loss of one O atom from adsorbed MoO2Br2 to the Mo(110) surface, leaving MoOBr2* and O*, at a CO precoverage of 10.7 per nm², 1.12 nm² cell
functional: optB88-vdW//rev-vdW-DF2
remark: the same calculation in rev-vdW-DF2 missed its lab check on clean surfaces' barriers; the saddle has no imaginary mode on a rigid slab; further bonds break past the saddle
TS energy shift, covered minus clean surface, gas-referenced: 4.48 eV